Computed values

[transition-state theory on rev-vdW-DF2//r2SCAN+rVV10] otherwise H-passivated Si(001)-2×1 surface with rebonded SB steps, reaction SiH3CH3(g) → SiH2CH3* + H* (dissociative adsorption; SiH2CH3 goes to the Ge atom and H to the Si atom) at two neighbouring rebonded atoms at a step's foot (bare Si and bare Ge), A = 4.73 nm² per surface cell (remark: r2SCAN+rVV10 missed its lab check on barriers): log10 of the rate constant in s⁻¹ from the adsorbed state at 1000 °C = 11.4
[GGA-PBEsol] oxygen-deficient antipolar Pbca ZrO₂ with cation fractions of 6.25% La and 3.12% Si compensated by vacancies at 1.56% of the oxygen positions, zero pressure, one Zr₂₉La₂SiO₆₃ SQS (remark: not checked against measurements): energy relative to the polar orthorhombic Pca2_1 phase = -1.0 meV per formula unit
[PBEsol + non-self-consistent spin-orbit coupling on rescaled r2SCAN geometries] hexagonal tantalum nitride (TaN) (P6̄m2), free-standing (0001) slab, 1.88 nm thick,, 13 atomic layers, Ta-terminated on both sides, T = 300 K, transport along [11̄00] (remark: not checked against measurements; functionals differ widely on its moments): ballistic conductance per unit width G/W = 8.27 G₀/nm, ballistic conductance per unit area = 0.343 ×10¹⁵ S/m², ballistic conductance per unit area normalised by its bulk value = 18.1, CRTA conductivity divided by the bulk value at identical τ = 17.6
[r2SCAN+rVV10//rev-vdW-DF2] the reaction AlH2(acac)* → AlH2* + acac* on Ir(111), acac: acetylacetonate (remark: the same calculation in rev-vdW-DF2 missed its lab check; a bond is so stretched that an adsorbate may be little more than its pieces; the path may rise further; the barrier may be far too high, as the path may not begin at the reactant's lowest pose; only an estimate, as no saddle converged): activation energy from the adsorbed reactant = 3.96 eV
[r2SCAN ΔSCF on HSE06 geometries] SiO2 on the polar faces of 4H-SiC, Si atom (bonded to 1 O at 1.66 Å and 4 C at 1.87 to 2.01 Å; bonded to the added C; 0.3 Å into the 4H-SiC from the interface at the C face (000-1) of 4H-SiC) at interstitial C (charge -1; spin moment 1 μB; 2.2 Å into the 4H-SiC from the interface at the C face (000-1) of 4H-SiC) in a stack (remark: atoms' shifts narrowly missed their lab check; one small model of the interface; the mean of any spin-split line; the frozen core made Si's shifts 12% too large in test molecules): XPS binding-energy shift of Si 2p from the same atom's defect-free value = -0.13 eV
[ωB97M(2)//PBE0-D3(BJ)] gas-phase reaction SeMe(NEt2) → SeMe + NEt2 (remark: not checked against measurements): bond strength as the dissociation enthalpy at T = 298 K = 206.5 kJ/mol
[ωB97M-V//ωB97X-D3(BJ)] anion dissociation (Sb(CF₃)Cl₂⁻ → Sb(CF₃)Cl + Cl⁻, gas phase) (remark: not checked against measurements): dissociation energy (T = 0 K) = 1.75 eV
[GGA-PBEsol] Al₃Sc (L12, Cu3Au structure type), Σ5 (310)[001] symmetric tilt GB, Cu on Al site, 1.06 nm² per solute atom (remark: not checked against measurements): free-surface minus interface segregation energy per solute atom (Rice-Wang, negative = embrittling), with the most stable site on either fracture surface = 0.38 eV
[harmonic transition-state theory on optB88-vdW//rev-vdW-DF2] the reaction MoF6* + H* → MoF5* + HF* on Mo(321) (remark: the same calculation in rev-vdW-DF2 missed its lab check on barriers; only an estimate, as no saddle converged; a reactant or product has no intact minimum): log10 kb (s⁻¹ per site, unit coverages) at 300 °C = 3.1
[r2SCAN ΔSCF] amorphous InGaZnO4 (cooled at 270 K/ps), O atom (of a hydroxyl; neighbours Zn at 2.01 Å (which has 4 O), Zn at 2.06 Å (4 O), In at 2.34 Å (6 O); H at 0.968 Å; 0.97 Å from the defect) at interstitial H (charge -1; as a hydroxyl; nearest metals Zn at 2.6 Å, Zn at 2.7 Å, Zn at 2.8 Å, In at 2.9 Å and In at 3.3 Å) (remark: a learned potential made the glass; metals trap two of the electrons, and in HSE06 such forms are almost never as stable as charge +1; includes a lasting rearrangement of the glass; without the cell's charged background, about 0.2 eV higher per unit of positive charge): O 1s core-level shift (CLS) from the mean O binding energy in the pristine film = 1.44 eV
[rev-vdW-DF2//r2SCAN+rVV10] clean Si(001) 2×1 surface, four-dimer cell, reaction BH3(g) → BH2* + H* (dissociative adsorption) at the two atoms of one dimer (bare Si and bare Si), A = 1.18 nm² per surface cell (remark: not checked against measurements): energy of adsorption before reaction, with negative values for bound states = -1.96 eV, energy change on going from the separated reactants to the product = -1.93 eV
[rev-vdW-DF2] a parallel bilayer of WSe2 sliding from AbA BcB to AbA CaC stacking, sites lettered from the bottom, anions in capitals (remark: not checked against measurements): a (constrained to the monolayer lattice constant aML) = 3.299 angstrom, change in the vacuum-to-vacuum electric potential difference, top minus bottom = 106.6 mV, 2D ferroelectric polarization (half the magnitude of the out-of-plane dipole change per area on switching) = 0.472 pC/m, 2D elastic stiffness constant C11 of the monolayer = 124.9 N/m, 2D elastic stiffness constant C12 of the monolayer = 22.6 N/m